crystal, system, theory, remark, result
α-cristobalite SiO2(101) surface with 4.9 single silanol groups per nm², "band of the symmetric C-H stretch of CH3 bonded to Si (3 modes per cell) at the reacting site before the step O-SiMe3* + HfCl4 → O-HfCl3* + SiMe3Cl (earlier: SiMe3(NMe2) binds at O-H and loses NMe2 as HNMe2), supercell cross-section 1.6 nm²", PBEsol, "not checked against measurements; rough, from few k-points", "absolute IR intensity A per cell (E ∥ surface, both directions summed) 6.9 km/mol"
amorphous InGaZnO4 with 6.9 OH/nm², "band of the Ga-O stretch of O bonded to Ga and W (mixed with the W-O stretch of O bonded to Ga and W; one mode per cell) at the reacting site after the step O-WF5* + H2O → O-WF4(OH)* + HF (earlier: WF6 binds at O-H and loses F as HF), supercell cross-section 1.2 nm²", PBEsol, "not checked against measurements; one small patch, and a learned potential made the glass; the product may have lower forms; less sure, as it couples to atoms that were held; rough, from few k-points", "absolute IR intensity A per cell (E ∥ surface, both directions summed) 83 km/mol"
2×1-reconstructed (100) face of silicon with each row consisting of identically oriented OH–Si–Si–H dimers, "band of the Si-O stretch of O bonded to Mo and Si (mixed with the symmetric Mo-O stretch of O bonded to Mo and Si; the higher in wavenumber of 2 such; one mode per cell) at the reacting site after the step O-H* + O-MoO2Cl* → (O)2MoO2* + HCl (earlier: MoO2Cl2 binds at O-H and loses Cl as HCl), supercell cross-section 1.2 nm²", r2SCAN+rVV10, not checked against measurements; the product may have lower forms, surface-normal component of the infrared intensity per cell 110 km/mol
β-Si3N4(0001) with surface densities of 6.0 nm⁻² for OH and 6.0 nm⁻² for NH, "band of the torsion of CH3 bonded to N (mixed with the skeletal bend at Hf bonded to three N and O; 3 modes per cell) at the reacting site after the step O-H* + Hf(NMe2)4 → O-Hf(NMe2)3* + HNMe2, supercell cross-section 1.5 nm²", PBEsol, "not checked against measurements; the product may have lower forms; less sure, as it couples to atoms that were held", surface-normal component of the infrared intensity per cell 18 km/mol
"Mo(110), with half a layer of O in threefold hollows (2×1)", "band of the symmetric Mo-O stretch of OH bonded to three Mo (one mode per cell) at the reacting site after the step H2O → OH* + H* (H2O dissociates at a bond to H), 1.1 nm² cell", rev-vdW-DF2, not checked against measurements; the product may have lower forms, surface-normal component of the infrared intensity per cell 2.4 km/mol
"AlN(10-10), with one NH2 on each top Al and one H on each top N", "band of the symmetric Si-C stretch of CH3 bonded to Si (mixed with the Al-N stretch of NH bonded to Al and Si; Si-N stretch of NH bonded to Al and Si; the lower in wavenumber of 2 such; one mode per cell) at the reacting site after the step N-H* + SiMe3(NMe2) → N-SiMe3* + HNMe2, 0.9 nm² cell", PBEsol, "not checked against measurements; the product may have lower forms; less sure, as it couples to atoms that were held", surface-normal component of the infrared intensity per cell 2.7 km/mol
"bare Ge(100), with buckled dimers (p(2×2))", "band of the rock of CH3 bonded to C (mixed with the skeletal bend at N bonded to two C and Hf; skeletal bend at Hf bonded to two Ge and three N; the 3rd highest in wavenumber of 3 such; one mode per cell) at the reacting site after the step Hf(NEtMe)4 → Hf(NEtMe)3* + NEtMe*, 1.3 nm² cell", rev-vdW-DF2, not checked against measurements; the product may have lower forms, surface-normal component of the infrared intensity per cell 5.2 km/mol
"W(110), with half a layer of O in threefold hollows (2×1)", "band of the W-O stretch of O bonded to Hf and two W (one mode per cell) at the reacting site after the step HfCl4 → HfCl3* + Cl*, 1.1 nm² cell", PBEsol, not checked against measurements; the product may have lower forms, surface-normal component of the infrared intensity per cell 4.3 km/mol
hydroxylated α-Al2O3(0001) slab bearing 15.3 bridging OH per square nanometer of surface, "band of the O-H stretch of hydrogen-bonded OH bonded to two Al (one mode per cell) at the reacting site before the step O-H* + Si(nPr)Cl3 → O-Si(nPr)Cl2* + HCl, supercell cross-section 1.4 nm²", r2SCAN+rVV10, not checked against measurements, surface-normal component of the infrared intensity per cell 0.3 km/mol
amorphous HfO2 with 6.7 OH per nm², "band of the symmetric Mo-O stretch of O bonded to Hf and Mo (mixed with the bend of OH bonded to two Hf; 2 modes per cell) at the reacting site after the step O-H* + MoO2Cl2 → O-MoO2Cl* + HCl, 1.2 nm² cell", PBEsol, "not checked against measurements; one small patch, and a learned potential made the glass; the product may have lower forms", surface-normal component of the infrared intensity per cell 110 km/mol
"O/Ru(0001) at θ = 1/4 ML, hcp hollow sites, (2×2)", "band of the Hf-N stretch of N bonded to two C and Hf (mixed with the rock of CH3 bonded to N; the higher in wavenumber of 2 such; one mode per cell) at the reacting site after the step Hf(NMe2)4 → Hf(NMe2)3* + NMe2*, supercell cross-section 1.0 nm²", rev-vdW-DF2, not checked against measurements; the product may have lower forms, surface-normal component of the infrared intensity per cell 0.1 km/mol